First-principles data

According to TASK on r²SCAN geometries, InGaZnO4 (R3m) with F on 1.56% of the O sites (7.7×10²⁰ cm⁻³) (crystal with Ga and Zn in separate layers, periodic array of neutral dopants, site beside 1 Ga and 3 Zn, at the undoped r2SCAN lattice, site symmetry 3m, no spin-orbit coupling) (remark: not checked against measurements; another form is close in energy, and other methods may prefer it) has an E<sub>F</sub> relative to the CB edge (undoped host, equal number of excess electrons, jellium countercharge) of 0.925 eV. According to TASK on r²SCAN geometries, Hf-substituted InGaZnO<sub>4</sub> (R3m, 25% of the Zn sublattice, 3.1×10²¹ cm⁻³) (host crystal with unmixed Ga and Zn layers at its undoped r2SCAN lattice constants, regularly spaced neutral dopants, without spin-orbit effects) (remark: not checked against measurements) has an E<sub>F</sub> relative to the CB edge (undoped host, equal number of excess electrons, jellium countercharge) of 2.687 eV. At the LAK on r²SCAN geometries level, antimony-doped SnO<sub>2</sub> (space group P42/mnm) with 4.17% of the tin substituted (1.1×10²¹ dopant atoms/cm³) (periodically repeated neutral dopants, lattice constants fixed at the undoped r2SCAN values, no SOC) (remark: not checked against measurements) shows an electron Fermi energy (E<sub>F</sub> − E<sub>c</sub>) from the unperturbed host band structure at the same carrier concentration of 1.250 eV and a Fermi-level density of states N(E<sub>F</sub>) for the same number of electrons in rigid host bands of 1.8e+21 per eV per cm³. According to r2SCAN, 3C-SiC:Sb (F-43m, 1.56% of Si sites, [Sb] = 7.6×10²⁰ cm⁻³) (periodically repeated neutral dopants, lattice constants fixed at the undoped r2SCAN values, no SOC) (remark: not checked against measurements) has an electron Fermi energy (E<sub>F</sub> − E<sub>c</sub>) from the unperturbed host band structure at the same carrier concentration of 0.421 eV and a Fermi-level density of states N(E<sub>F</sub>) for the same number of electrons in rigid host bands of 2.9e+21 per eV per cm³. At the r2SCAN level, ZnO (P63mc) with Sb on 6.25% of the Zn sites (2.6×10²¹ cm⁻³) (periodic array of neutral dopants, at the undoped r2SCAN lattice, site symmetry 1, no spin-orbit coupling) (remark: not checked against measurements; another form is close in energy, and other methods may prefer it) shows an electron Fermi energy (E<sub>F</sub> − E<sub>c</sub>) from the unperturbed host band structure at the same carrier concentration of 1.769 eV and a Fermi-level density of states N(E<sub>F</sub>) for the same number of electrons in rigid host bands of 3.3e+21 per eV per cm³. At the LAK on r²SCAN geometries level, In2O3 (Ia-3) with H on 2.08% of the O sites (9.5×10²⁰ cm⁻³) (periodic array of neutral dopants, at the undoped r2SCAN lattice, no spin-orbit coupling) (remark: not checked against measurements) shows an electron Fermi energy (E<sub>F</sub> − E<sub>c</sub>) from the unperturbed host band structure at the same carrier concentration of 1.172 eV and a Fermi-level density of states N(E<sub>F</sub>) for the same number of electrons in rigid host bands of 1.6e+21 per eV per cm³. According to LAK on r²SCAN geometries, Ti-substituted InGaZnO<sub>4</sub> (R3m, 11.1% of the Ga sublattice, 1.4×10²¹ cm⁻³) (host crystal with unmixed Ga and Zn layers at its undoped r2SCAN lattice constants, regularly spaced neutral dopants, without spin-orbit effects) (remark: not checked against measurements) has an E<sub>F</sub> relative to the CB edge of 1.190 eV. At the r2SCAN level, InGaZnO<sub>4</sub> (R3m) with [Nb_Ga] = 7.7×10²⁰ cm⁻³ (6.25% of all Ga sites) (gallium and zinc occupying different crystal layers, neutral dopant superlattice, r2SCAN cell parameters of the undoped host, site symmetry m (C<sub>s</sub>), SOC excluded) (remark: not checked against measurements; another form is close in energy, and other methods may prefer it) shows an electron Fermi energy (E<sub>F</sub> − E<sub>c</sub>) from the unperturbed host band structure at the same carrier concentration of 1.000 eV and a Fermi-level density of states N(E<sub>F</sub>) for the same number of electrons in rigid host bands of 1.5e+21 per eV per cm³. At the r2SCAN level, heavily arsenic-doped 3C-SiC (F-43m, doping concentration 1.5×10²¹ cm⁻³, 3.12% C-site substitution) (periodically repeated neutral dopants, lattice constants fixed at the undoped r2SCAN values, no SOC) (remark: not checked against measurements) shows an E<sub>F</sub> relative to the CB edge (undoped host, equal number of excess electrons, jellium countercharge) of 0.644 eV. According to r2SCAN, β-Ga2O3 (C2/m) with Ta on 4.17% of the Ga sites (1.6×10²¹ cm⁻³) (periodic array of neutral dopants, site beside 6 O, at the undoped r2SCAN lattice, no spin-orbit coupling) (remark: not checked against measurements) has an electron Fermi energy (E<sub>F</sub> − E<sub>c</sub>) from the unperturbed host band structure at the same carrier concentration of 1.358 eV and a Fermi-level density of states N(E<sub>F</sub>) for the same number of electrons in rigid host bands of 2.3e+21 per eV per cm³. At the HSE06 on r²SCAN geometries level, 1.85 at.% Te-substituted Si (Fd-3m, impurity density 9.2×10²⁰ cm⁻³) (periodically repeated neutral dopants, lattice constants fixed at the undoped r2SCAN values, no SOC) (remark: not checked against measurements) shows an E<sub>F</sub> relative to the CB edge of 0.377 eV. At the LAK on r²SCAN geometries level, GaAs (F-43m) with Se on 3.12% of the As sites (6.9×10²⁰ cm⁻³) (periodic array of neutral dopants, at the undoped r2SCAN lattice, no spin-orbit coupling) (remark: not checked against measurements; the sampled k-points may miss some valleys) shows an E<sub>F</sub> relative to the CB edge of 0.617 eV. At the TASK on r²SCAN geometries level, the 4H polytype of SiC (P6₃mc) in which antimony occupies 1.56% of the carbon sites (7.6×10²⁰ dopants per cm³) (periodic supercell, dopant charge state q = 0, h site next to 4 Si, undoped r2SCAN cell parameters, site point group 3m, SOC not included) (remark: not checked against measurements; another form is close in energy, and other methods may prefer it) shows an electron Fermi energy (E<sub>F</sub> − E<sub>c</sub>) from the unperturbed host band structure at the same carrier concentration of 0.336 eV and a Fermi-level density of states N(E<sub>F</sub>) for the same number of electrons in rigid host bands of 5.2e+21 per eV per cm³. At the r2SCAN level, InP (F-43m) with S on 1.56% of the P sites (3.1×10²⁰ cm⁻³) (periodic array of neutral dopants, at the undoped r2SCAN+rVV10 lattice, no spin-orbit coupling) (remark: not checked against measurements) shows an electron Fermi energy (E<sub>F</sub> − E<sub>c</sub>) from the unperturbed host band structure at the same carrier concentration of 0.819 eV and a Fermi-level density of states N(E<sub>F</sub>) for the same number of electrons in rigid host bands of 2.4e+21 per eV per cm³. At the TASK on r²SCAN geometries level, InAs (F-43m) with Sn replacing 3.12% of the In atoms (5.6×10²⁰ cm⁻³) (without spin-orbit coupling, r2SCAN+rVV10 cell size and shape kept as before doping, periodically spaced neutral dopants) (remark: not checked against measurements; the Fermi level is uncertain; the sampled k-points may miss some valleys) shows an E<sub>F</sub> relative to the CB edge of 1.244 eV. At the r2SCAN level, GaN in the P63mc structure containing 9.2×10²⁰ germanium impurities per cubic centimeter on 2.08% of the gallium lattice positions (periodically repeated neutral dopants, lattice constants fixed at the undoped r2SCAN values, no SOC) (remark: not checked against measurements) shows an E<sub>F</sub> relative to the CB edge (undoped host, equal number of excess electrons, jellium countercharge) of 1.177 eV.